Calculated properties

[r2SCAN+rVV10] Na2Te(111) [Fm-3m] covered by Ti3B4(001) [Immm]: shortest distance across = 3.00 Å, interface dipole = 2.18 eV
[r2SCAN+rVV10 with HSE06 band edges] Pm-3m AuZn(110) on I4/mmm CaO2(001) (remark: this method failed a lab check: a barrier's change between two metals on one substrate): electron barrier = 2.70 eV, hole barrier = 2.41 eV
[HSE06 + SOC] ZnxCd1−xTe (x = 0.125)–Hg0.125Cd0.4375Mg0.4375Se0.25Te0.75 heterointerface, pseudomorphic on Zn0.25Cd0.75Te(001): electron barrier from the first layer into the second = -0.0845 eV, hole barrier from the first layer into the second = 0.335 eV, calculated first layer's gap = 1.30 eV, calculated second layer's gap = 1.55 eV
[r2SCAN+rVV10 with HSE06 band edges] film of TiSe(10-10) [P6_3/mmc] on Rb2PtS2(011) [Immm] (remark: this method failed a lab check: a barrier's change between two metals on one substrate): electron barrier = 1.81 eV, hole barrier = 0.600 eV
[r2SCAN+rVV10] BaSnO3(110) [Pm-3m] covered by Ag(110) [Fm-3m], fit 2 (remark: this method failed a lab check: work of separation): work of separation = 1.21 J/m²
[r2SCAN+rVV10 with HSE06 band edges] film of CuAl2(101) [I4/mcm] on ZnCl2(100) [Pna2_1], fit 2 (remark: this method failed a lab check: a barrier's change between two metals on one substrate): electron barrier = 2.13 eV, hole barrier = 3.44 eV
[r2SCAN+rVV10] W(110) [Im-3m] covered by Cr2AlC(10-10) [P6_3/mmc], fit 2: work of separation = 3.74 J/m², shortest distance across = 2.29 Å, contact potential = -0.561 eV
[r2SCAN+rVV10 with HSE06 band edges] In2Se3-tet on SnSb2Te4: electron barrier from the lower sheet into the upper = 0.429 eV
[r2SCAN+rVV10] SrAu2O4(110) [I4_1/a] covered by Al(110) [Fm-3m] (remark: this method failed a lab check: work of separation): work of separation = 5.01 J/m²
[r2SCAN+rVV10] ZnSiN2(100) [Pna2_1] covered by YH2(111) [Fm-3m]: shortest distance across = 1.60 Å, interface dipole = -1.07 eV
[r2SCAN+rVV10] RuGe(110) [P2_13] covered by Ta(110) [Im-3m]: shortest distance across = 2.48 Å, interface dipole = -0.274 eV
[dielectric-dependent PBE0] a-Si0.7Ca0.3O1.7 in contact with GaN (remark: a learned potential made the glass): calculated insulator gap = 8.22 eV
[r2SCAN+rVV10 with HSE06 band edges] PbTe(100) [Fm-3m] on top of LuN(100) [Fm-3m]: valence offset (film less substrate) = -0.288 eV, conduction offset (film less substrate) = -0.967 eV
[r2SCAN+rVV10] BaSnO3(100) [Pm-3m] covered by CsBr(100) [Pm-3m], fit 3: work of separation = 0.424 J/m², shortest distance across = 3.12 Å, interface dipole = -1.69 eV
[r2SCAN+rVV10] TiN(100) [Fm-3m] covered by La(100) [Fm-3m]: work of separation = 1.47 J/m², shortest distance across = 2.59 Å, contact potential = -0.0566 eV
[r2SCAN+rVV10] Fm-3m TaN(100) on Pm-3m CuAu3(100): work of separation = 2.41 J/m², shortest distance across = 2.09 Å, contact potential = -1.83 eV